With r2SCAN+rVV10, we obtain for the cubic ZrN (100)/orthorhombic AlO2H (100) interface a shortest distance across of 1.69 Å and an interface dipole of 0.18 eV.
Calculations on I4/mmm In(101) on C2/c Nb2O5(100) with r2SCAN+rVV10 yield a shortest distance across of 2.30 Å and an interface dipole of -0.96 eV.
Calculations on the Heusler Co2FeSi (100)/monoclinic Al2O3 (100) interface with r2SCAN+rVV10 yield a shortest distance across of 2.05 Å and an interface dipole of 1.05 eV.
With r2SCAN+rVV10, we obtain for the cubic YZn (100)/trigonal InSiTe3 (0001) interface a shortest distance across of 2.90 Å and an interface dipole of -1.56 eV.
With r2SCAN+rVV10, we obtain for Pm-3m ZrIr3(110) on P213 RuSi(110) a shortest distance across of 2.38 Å and an interface dipole of -0.44 eV.
Calculations on the bcc Cr (100)/chalcopyrite CuInTe2 (001) interface with r2SCAN+rVV10 yield a shortest distance across of 2.55 Å and an interface dipole of -1.24 eV.
Calculations on I4/mmm SrGa4(112) on I4/mmm Sr2ZnN2(001) with r2SCAN+rVV10 yield a shortest distance across of 1.98 Å and an interface dipole of 2.61 eV.
Calculations on the hexagonal HfB2 (10-11)/rhombohedral MgTiO3 (0001) interface with r2SCAN+rVV10 yield a shortest distance across of 2.25 Å and an interface dipole of 1.18 eV.
Calculations on the orthorhombic TiSi (001)/rhombohedral SnSb2Te4 (0001) interface with r2SCAN+rVV10 yield a shortest distance across of 2.71 Å and an interface dipole of -0.30 eV.
Calculations on the AlB2-type YSi2 (10-10)/monoclinic Gd3BiO3 (100) interface with r2SCAN+rVV10 yield a shortest distance across of 2.21 Å and an interface dipole of 1.69 eV.
With r2SCAN+rVV10, we obtain for Fm-3m SnF3(110) on Pmna PdP2O6(010) a shortest distance across of 2.05 Å.
Calculations on Pm-3m HoMg(100) on Pbam PbZrO3(001) with r2SCAN+rVV10 yield a shortest distance across of 2.14 Å and an interface dipole of 0.26 eV.